First-principles data

An In_Sn center in rutile SnO2 (optimal growth conditions for doping, In at -2.98 eV and Sn at -3.41 eV on a chemical-potential scale where the pure elements are 0) was studied in r²SCAN with HSE06 band edges (remark: not checked against measurements), where its formation energy with Fermi level at valence band top (charge +1) equals 2.55 eV, its formation energy with Fermi level at valence band top (charge -1) equals 2.96 eV and its formation energy with Fermi level in mid gap equals 1.54 eV.

A H_O center in α-SnO (optimal growth conditions for doping, H at -0.71 eV and O at -2.93 eV on a chemical-potential scale where the pure elements are 0) was studied in r²SCAN+rVV10 with HSE06 band edges + a hydrogenic model with r²SCAN's band mass (remark: an unsure finite-size correction; not checked against measurements), where its formation energy with Fermi level at valence band top (charge 0) equals 1.86 eV.

Within r²SCAN+rVV10 with HSE06 band edges, a H_Te center in rhombohedral Sb2Te3 in R-3m, No. 166 (Wyckoff position 6c, coordinated by 3 Sb at an average distance of 3.00 Å, most favourable growth conditions, Δμ_H = -0.71 eV and Δμ_Te = -0.22 eV relative to the elemental phases) (remark: an unsure finite-size correction; a lower state may be missing; not checked against measurements) is found to have a formation energy with Fermi level at valence band top (charge +1) of 1.93 eV and a formation energy with Fermi level in mid gap of 2.15 eV.

Within r²SCAN with HSE06 band edges, a W_Hf center in ordered Hf0.5Zr0.5O2 in Cmmm, No. 65 (optimal growth conditions for doping, W at 0 eV and Hf at -5.11 eV on a chemical-potential scale where the pure elements are 0) (remark: the host itself is unstable; the chemical potentials are unsure; not checked against measurements) is found to have a formation energy with Fermi level at valence band top (charge +2) of -5.83 eV, a formation energy with Fermi level at valence band top (charge +1) of -2.84 eV, a formation energy with Fermi level at valence band top (charge 0) of 0.73 eV, a formation energy with Fermi level at valence band top (charge -1) of 4.70 eV and a formation energy with Fermi level in mid gap of -0.53 eV.

Within DFT-HSE06, a Si_i center in greenockite (CdS) (using elemental reference phases for the atomic chemical potentials) (remark: a lower state may be missing; the guest may have taken a host atom's site; not checked against measurements) is found to have a formation energy with Fermi level at valence band top (charge +4) of -1.76 eV.

A Si_Ca center in fluorite CaF2 (optimal growth conditions for doping, Si at 0 eV and Ca at -4 eV on a chemical-potential scale where the pure elements are 0) was studied in r²SCAN with HSE06 band edges (remark: an unsure finite-size correction; not checked against measurements), where its formation energy with Fermi level at valence band top (charge -3) equals 27.48 eV and its formation energy with Fermi level at valence band top (charge -4) equals 36.67 eV.

A Mo_Ga center in CuAu-ordered Ga0.5Al0.5As in P-4m2, No. 115 (ordered alloy, under the most favorable growth conditions for the defect, Δμ_Mo = -0.36 eV and Δμ_Ga = -0.65 eV relative to the elemental phases) was studied in r²SCAN with HSE06 band edges (remark: not checked against measurements), where its formation energy with Fermi level at valence band top (charge +2) equals 1.91 eV, its formation energy with Fermi level at valence band top (charge +1) equals 1.50 eV, its formation energy with Fermi level at valence band top (charge 0) equals 2.57 eV, its formation energy with Fermi level at valence band top (charge -1) equals 4.20 eV, its formation energy with Fermi level at valence band top (charge -2) equals 6.47 eV and its formation energy with Fermi level at valence band top (charge -3) equals 8.89 eV.

Within r²SCAN with HSE06 band edges, a Se_N center in Si2ON2 in Cmc2_1, No. 36 (optimal growth conditions for doping, Se at -0.77 eV and N at -2.3 eV on a chemical-potential scale where the pure elements are 0) (remark: not converged with the cell's size; an unsure finite-size correction; not checked against measurements) is found to have a formation energy with Fermi level at valence band top (charge -3) of 20.39 eV and a formation energy with Fermi level at valence band top (charge -4) of 27.90 eV.